When the (100) surface of Cd2SnGeAs4 (I-4) (15.1 Å film) is calculated with r2SCAN+rVV10, the ionisation energy is 4.9 eV.

When rhombohedral intermetallic Ni₃AgAl₄ (R3m) is calculated with SevenNet-0 (machine-learned potential), the mean atomic volume is 15 A^3/atom.

We ran PBEsol on a substitutional Li dopant in body-centered cubic W (1 out of 32) and found that its density of states N(E) averaged over approximately E_F ± 0.4 eV is 0.441 states/eV per atom.

We ran r2SCAN+D3(BJ) on an atomically thin sheet of monoclinic copper ruthenium bromide CuRuBr₆ (C2/m) (2-layer stack) and found that its largest atomic spin magnetic moment is 1.328 μ_B.

We ran LC-ωPBE on a neutral native Se interstitial in triclinic Cd1 Se1 Te7 Zn7 (P1) (32 atoms per supercell) and found that its calculated largest eigenvalue gap in the neighborhood of the Fermi level is 5.912 eV and its calculated energy separation between the highest filled and lowest empty states is 5.912 eV.

We ran r²SCAN on the (100) surface of tetragonal intermetallic SrCo₂Ga₂ (P4/nmm) (t_film = 6.2 Å) and found that its magnetic moment per atom is 0.5 Bohr magnetons per atom.

We ran LDA on an atomically thin sheet of rhombohedral Ge3 Te4 (R3̄m) (1-layer-thick film) (remark: doubtful: it includes the strain energy of another functional's geometry) and found that its formation energy per atom is 0.0 eV/atom.

When monoclinic scandium gallium aluminum nitride ScGa₂AlN₄ (Pm) is calculated with LDA, the mean atomic volume is 12 A^3/atom.

We ran EAM (force field) on orthorhombic intermetallic Ti₂MoAl₃ (Cmmm) (remark: without LO-TO splitting) and found that its maximum zone-center phonon frequency (no LO-TO splitting) is 279 cm^-1.

When the (101̄0) surface of rhombohedral palladium nickel fluoride PdNiF₆ (R3̄) (t_film = 7.1 Å) is calculated with r2SCAN+rVV10, the magnetic moment per atom is 0.2 Bohr magnetons per atom.

We ran HSE06 on Hf3ZrRh2 (P4mm) and found that its density of states N(E) averaged over approximately E_F ± 0.4 eV is 0.538 states/eV per atom.

As measured, CdSiP2 (I-42d) has a hole mass of 0.7 m_e (chalcopyrite). We ran vdW-DF-cx on chalcopyrite CdSiP₂ and found that its harmonic mean of the directional hole effective masses is 0.271 m₀.